crystal	system	functional	remark	isotropic ¹⁷O hyperfine coupling [MHz]	principal ¹⁷O hyperfine value (smallest in size) [MHz]	principal ¹⁷O hyperfine value (middle in size) [MHz]	principal ¹⁷O hyperfine value (largest in size) [MHz]
InGaZnO4 with an amorphous structure	O atom (neighbours Ga at 1.93 Å (which has 5 O), In at 2.22 Å (5 O), In at 2.27 Å (4 O), In at 2.34 Å (6 O); 2.65 Å from the defect) at an O vacancy (charge +1; the missing O was bonded to 1 In and 3 Zn; nearest metals Zn at 2.0 Å, In at 2.1 Å, Zn at 2.2 Å, Zn at 2.5 Å and Zn at 3.4 Å)	LAK on r2SCAN geometries	not checked against measurements; a learned potential made the glass; it may ionize in a larger cell; this form is never the stable one in HSE06	-89.0	-79.0	-79.0	-108